DFT results

formula	space group	system	method	remark	result
(021)-oriented monoclinic Mn₂Nb₂O₇ surface	C2/m	O-terminated, with O beneath	r2SCAN+U	-	filled surface-state position with respect to the VB maximum 0.59 eV; tensile surface stress τ averaged over in-plane directions -0.3 N/m
LaNb3O9	P21/m	(10-2) surface, ending in 2 O over 2 O and LaO	r²SCAN	-	filled surface-state position with respect to the VB maximum 0.83 eV; tensile surface stress τ averaged over in-plane directions 1.7 N/m
(001)-oriented perovskite LaTmO₃ surface	-	terminated by 2 O, with O beneath	r²SCAN	4f levels left out	filled surface-state position with respect to the VB maximum 0.26 eV; energy separation of unfilled surface states below the conduction-band bottom 0.96 eV; tensile surface stress τ averaged over in-plane directions 2.0 N/m
(101)-oriented monoclinic Ba₂Yb(BO₃)₂Cl surface	P2₁/m	Cl-terminated, with 2 O beneath	r²SCAN	-	filled surface-state position with respect to the VB maximum 0.25 eV; tensile surface stress τ averaged over in-plane directions 0.3 N/m
(100)-oriented monoclinic Ba₂YAlO₅ surface	P2₁/c	O-terminated, with Ba beneath	r²SCAN	-	filled surface-state position with respect to the VB maximum 0.53 eV; energy separation of unfilled surface states below the conduction-band bottom 0.19 eV; tensile surface stress τ averaged over in-plane directions 0.0 N/m
(102)-oriented chalcopyrite AgAlS₂ surface	-	S-terminated, with Ag₂Al₂S₂ beneath	r²SCAN	-	filled surface-state position with respect to the VB maximum 0.62 eV; tensile surface stress τ averaged over in-plane directions 0.2 N/m
(100)-oriented tetragonal GaAlTeO₆ surface	P4₂nm	terminated by 3 O, with GaAlTe beneath	r²SCAN	-	filled surface-state position with respect to the VB maximum 0.54 eV; energy separation of unfilled surface states below the conduction-band bottom 0.11 eV; tensile surface stress τ averaged over in-plane directions 1.5 N/m
(100)-oriented chiolite Na₅Al₃F₁₄ surface	-	terminated by 2 Na, with a half layer of F and 2 F beneath	r²SCAN	-	filled surface-state position with respect to the VB maximum 0.73 eV; tensile surface stress τ averaged over in-plane directions -0.2 N/m
(011̄2)-oriented trigonal Na₂BaMg(PO₄)₂ surface	P3̄	O-terminated, with NaO beneath	r²SCAN	-	filled surface-state position with respect to the VB maximum 0.78 eV; energy separation of unfilled surface states below the conduction-band bottom 0.80 eV; tensile surface stress τ averaged over in-plane directions 0.9 N/m
(100)-oriented orthorhombic CsOH·2H₂O surface	Pca2₁	OH-terminated, with H and OH beneath	r²SCAN	-	filled surface-state position with respect to the VB maximum 0.41 eV; tensile surface stress τ averaged over in-plane directions -0.1 N/m
Ba3Gd4O9	R32	(10-11) surface, ending in O over BaO	r²SCAN	-	filled surface-state position with respect to the VB maximum 0.22 eV; energy separation of unfilled surface states below the conduction-band bottom 0.45 eV; tensile surface stress τ averaged over in-plane directions 0.5 N/m
NaBr·2H2O	P21/c	(001) surface, ending in Na over H	r2SCAN+rVV10	-	filled surface-state position with respect to the VB maximum 0.29 eV; tensile surface stress τ averaged over in-plane directions 0.2 N/m
SbO(PO4)	C2/c	(001) surface, ending in half a plane of Sb over O	r²SCAN	-	filled surface-state position with respect to the VB maximum 0.94 eV; tensile surface stress τ averaged over in-plane directions 0.2 N/m
(101)-oriented tetragonal HfTi₂Pt₄Sb₄ surface	I4̄2m	terminated by a half layer of Sb, with Pt beneath	r²SCAN	-	filled surface-state position with respect to the VB maximum 0.40 eV; energy separation of unfilled surface states below the conduction-band bottom 0.51 eV; tensile surface stress τ averaged over in-plane directions 1.2 N/m
(100)-oriented orthorhombic Cu₂SiO₃ surface	Imm2	Cu₂SiO₃-terminated, with Cu₂SiO₃ beneath	r²SCAN	-	filled surface-state position with respect to the VB maximum 0.81 eV; tensile surface stress τ averaged over in-plane directions 1.4 N/m
(101)-oriented tetragonal Ge surface	P4₃2₁2	Ge-terminated, with 2 Ge beneath	r²SCAN	-	filled surface-state position with respect to the VB maximum 0.21 eV; energy separation of unfilled surface states below the conduction-band bottom 0.19 eV; tensile surface stress τ averaged over in-plane directions 0.8 N/m
rock-salt BaSe	Fm-3m	(100) surface, ending in BaSe over BaSe	r2SCAN+rVV10	-	filled surface-state position with respect to the VB maximum 0.15 eV; tensile surface stress τ averaged over in-plane directions 0.6 N/m
(100)-oriented monoclinic ZnMnSi₂O₆ surface	C2/c	O-terminated, with O, Si, a half layer of O and ZnMn beneath	r2SCAN+U	-	filled surface-state position with respect to the VB maximum 0.63 eV; tensile surface stress τ averaged over in-plane directions -1.4 N/m
(010)-oriented monoclinic ZrF₄ surface	P2₁/c	terminated by 2 F, with ZrF beneath	r²SCAN	-	filled surface-state position with respect to the VB maximum 0.31 eV; tensile surface stress τ averaged over in-plane directions 0.1 N/m
(101̄0)-oriented hexagonal MgCN₂ surface	P6₃/mmc	CN₂-terminated, with 2 Mg beneath	r²SCAN	-	filled surface-state position with respect to the VB maximum 0.47 eV; tensile surface stress τ averaged over in-plane directions 0.6 N/m
Nd3Si2S8Br	C2/c	(001) surface, ending in Si over S	r²SCAN	4f levels left out	filled surface-state position with respect to the VB maximum 0.13 eV; energy separation of unfilled surface states below the conduction-band bottom 0.18 eV; tensile surface stress τ averaged over in-plane directions 0.9 N/m
(310)-oriented orthorhombic Na₂CuAs surface	Cmcm	As-terminated, with Na beneath	r²SCAN	-	filled surface-state position with respect to the VB maximum 0.26 eV; tensile surface stress τ averaged over in-plane directions -0.2 N/m
SrMgB2O5	P21/c	(10-1) surface, ending in O over half a plane of B4O4, O, O and Mg	r²SCAN	-	filled surface-state position with respect to the VB maximum 0.62 eV; energy separation of unfilled surface states below the conduction-band bottom 1.02 eV; tensile surface stress τ averaged over in-plane directions -0.9 N/m
(101̄)-oriented monoclinic Sr₃IrO₆ surface	P2₁/c	O-terminated, with O beneath	r²SCAN	-	filled surface-state position with respect to the VB maximum 0.56 eV; tensile surface stress τ averaged over in-plane directions -0.3 N/m
(110)-oriented tetragonal SrO₂ surface	I4/mmm	SrO₂-terminated, with SrO₂ beneath	r²SCAN	-	filled surface-state position with respect to the VB maximum 0.22 eV; tensile surface stress τ averaged over in-plane directions 1.7 N/m
(011̄2)-oriented rhombohedral MgSnF₆ surface	R3̄	terminated by a half layer of F, with 2 F and MgSn beneath	r²SCAN	-	filled surface-state position with respect to the VB maximum 1.00 eV; tensile surface stress τ averaged over in-plane directions 0.1 N/m
(110)-oriented cubic In₄GeS₄ surface	Pa3̄	terminated by a half layer of In₂Ge₂S₂, with In beneath	r²SCAN	-	filled surface-state position with respect to the VB maximum 0.37 eV; tensile surface stress τ averaged over in-plane directions 0.1 N/m
(103)-oriented tetragonal Lu₂MoO₆ surface	I4̄2m	O-terminated, with O and Lu beneath	r²SCAN	-	filled surface-state position with respect to the VB maximum 0.24 eV; tensile surface stress τ averaged over in-plane directions 1.8 N/m
MgTi2O2(PO4)2	P21/c	(10-1) surface, ending in O over O, O, half a plane of P, O, O and Ti	r²SCAN	-	filled surface-state position with respect to the VB maximum 1.23 eV; energy separation of unfilled surface states below the conduction-band bottom 0.21 eV; tensile surface stress τ averaged over in-plane directions 0.7 N/m
(101̄)-oriented monoclinic Fe₂O(SO₄)₂ surface	C2/m	O-terminated, with FeO₂ beneath	r2SCAN+U	-	filled surface-state position with respect to the VB maximum 0.22 eV; energy separation of unfilled surface states below the conduction-band bottom 0.10 eV; tensile surface stress τ averaged over in-plane directions 1.2 N/m
(110)-oriented NaCl-type CsF surface	-	CsF-terminated, with CsF beneath	r²SCAN	-	filled surface-state position with respect to the VB maximum 0.33 eV; tensile surface stress τ averaged over in-plane directions 0.3 N/m
(010)-oriented monoclinic Ba₅SrO₆ surface	C2/m	Ba₂O₂-terminated, with BaSrO₂ beneath	r²SCAN	-	filled surface-state position with respect to the VB maximum 0.14 eV; energy separation of unfilled surface states below the conduction-band bottom 0.38 eV; tensile surface stress τ averaged over in-plane directions 1.1 N/m